Computed values

[DFT (PBE)] CoGe₃ in P4₂/mnm, No. 136: mass density = 6.617 g cm⁻³, average nearest-neighbor distance = 2.325 Å, cell length a = 6.604 Å, lattice parameter c = 6.371 Å, mean first-shell distance at the Ge site = 2.695 Å
[PET-OMAD-S (machine-learned potential)] ordered GaP₀.₂Sb₀.₈ in R3m, No. 160: single-crystal elastic constant C44 = 24.26 GPa
[PW91] InGaSe2, sheet: calculated electronic band gap = 1.67 eV
[DFT (PBE)] Al₃Ga₃WO₁₂ in R3, No. 146, at 6 GPa: calculated Eg (direct) = 3.202 eV
[DFT (PBEsol)] YFe₄Al₈ in I4/mmm, No. 139, +1.6% biaxial strain in the (001) plane: cell length a = 8.753 Å, lattice parameter c = 4.942 Å, mass density = 4.632 g cm⁻³, average nearest-neighbor distance = 2.577 Å, minimum first-shell distance around Al = 2.526 Å, longest Al bond length in the first coordination shell = 3.165 Å; vs experimental value: unstrained YFe4Al8 (CeMn4Al8 type (ordered ThMn12), I4/mmm): a = 8.72, c = 5.04 Å (X-ray diffraction)
[PET-OMat-S (machine-learned potential)] ordered Sn₀.₂₅Si₀.₇₅ in P3m1, No. 156: frequency of the lowest Γ-point optical mode (negative values denote imaginary frequencies) = 73.93 1/cm
[PET-OMat-S (machine-learned potential)] Ba₂OS in R3̄m, No. 166, +1% biaxial strain in the (0001) plane: strain energy per atom = 1.528 meV/atom, average of the two in-plane principal stresses (tension taken as positive) = 0.890 GPa
[DFT-LDA] ordered Sb₂S₁.₅Te₁.₅ in Immm, No. 71, at 2 GPa: longest Sb bond length in the first coordination shell = 3.178 Å, change in cell volume = -3.390 %
[PW91] gamma-vanadium dihydride in Fm3̄m, No. 225: ⟨vF⟩ = 3.411 10⁵ m/s, Voigt–Reuss–Hill shear modulus = 94.01 GPa, modulus of elasticity (Hill average) = 240.4 GPa, single-crystal elastic constant C11 = 298.0 GPa, single-crystal elastic constant C12 = 122.5 GPa, single-crystal elastic constant C44 = 98.44 GPa
[r²SCAN0] InSc2AlN4 in P-4m2, +0.75% biaxial strain in the (001) plane (remark: doubtful: the k-points may have missed a band edge, or a crossing of bands): calculated electronic band gap = 3.97 eV
[MACE-MPA-0 (machine-learned potential)] Sr₃NbRu₂O₉ in Cmmm, No. 65: frequency of the lowest Γ-point optical mode (negative values denote imaginary frequencies) = -65.77 1/cm
[PBE+D3(BJ)] tellurium-I, -1.5% uniaxial strain along [1-100]: cell length a = 4.266 Å, lattice parameter c = 5.998 Å, mass density = 6.659 g cm⁻³, average nearest-neighbor distance = 2.917 Å, minimum first-shell distance around Te = 2.917 Å, longest Te bond length in the first coordination shell = 2.922 Å; vs experimental value: unstrained Te (A8, hexagonal, P3121): a = 4.457, c = 5.927 Å (298 K); unstrained Te (hexagonal-rhombohedral, metallic, P3121): density = 6.24 g/cm³